Simulation summary

With BLYP, we obtain for CuPt-ordered GaSb0.5As0.5 (superlattice with 1/1 periodicity) a mean atomic volume of 29 Å^3/atom. Calculations on Ni3Ga2In (space group P4/mmm) with r2SCAN+rVV10 yield a mean atomic volume of 13 Å^3/atom. Calculations on ZrS2 (zirconium(IV) sulfide) (space group R-3m, rhombohedral) with PET-OMAD-S+D3(BJ) (machine-learned potential) yield a mean atomic volume of 21 Å^3/atom. With HISS, we obtain for HfTa2Nb3C6 (space group P4/mmm, tetragonal) a mean atomic volume of 11 Å^3/atom. With PBEsol, we obtain for Li2HgSnTeSe3 (space group Cm) a mean atomic volume of 27 Å^3/atom. With r2SCAN, we obtain for MgCdZnSe3 (space group R3m, rhombohedral) a mean atomic volume of 26 Å^3/atom. With PBEsol+D3(BJ), we obtain for SrH2PbO2Cl2 (space group Cm, monoclinic) a mean atomic volume of 16 Å^3/atom. Calculations on Rb2PbZnF6 (space group Fm-3m, cubic) with PET-MAD-S 1.6+D3(BJ) (machine-learned potential) yield a mean atomic volume of 17 Å^3/atom. Calculations on Ba2LaFeO6 (space group Fm-3m) with HSE06 (remark: not the ground state) yield a mean atomic volume of 15 Å^3/atom. With PBEsol, we obtain for Hf2AlC (space group R3m, rhombohedral) a mean atomic volume of 16 Å^3/atom. Calculations on Cu2CdSnSSe3 (space group Cm, monoclinic) with optPBE-vdW yield a mean atomic volume of 25 Å^3/atom. Calculations on Mg4MnSe2Te3 (space group Imm2) with r2SCAN+rVV10 (remark: not the ground state) yield a mean atomic volume of 30 Å^3/atom.